In₄CuPd (I422) was studied in DFT (r2SCAN), where its states at the Fermi level equals 0.38 per eV per atom. Mn₂CuO₆ (P3̄1m) was studied in r2SCAN+U, where its states at the Fermi level equals 0.41 per eV per atom. Ag2Br4Cl (C2/m) was studied in r2SCAN+rVV10, where its states at the Fermi level equals 0.26 per eV per atom. Zn3Al5 (P-1) was studied in DFT (r2SCAN), where its states at the Fermi level equals 0.33 per eV per atom.